According to PBEsol on r2SCAN geometries, Fe diffusion via vacancies in HfC in #225 (replacing hafnium, with a hafnium-site vacancy as its partner) (remark: not checked against measurements; a lower path may be missing; activation energies built on it missed their lab check) has a migration barrier in all three dimensions of 4.34 eV and an E_saddle,max (solute hops) − E_min (solute–vacancy pair) of 4.34 eV.

At the optB88-vdW//rev-vdW-DF2 level, Al(CH3)3 adsorbed on Al-terminated γ-TiAl(110) precovered with 4.4 N(CH3)2 per nm² (periodic surface cell of 1.37 square nanometres) (remark: the same calculation in rev-vdW-DF2 missed its lab check on clean surfaces; an adsorbed state may be short-lived; it may split as it lands; it binds differently on the clean surface) shows an E_ads − E_ads(clean surface), positive if weaker of 0.35 eV.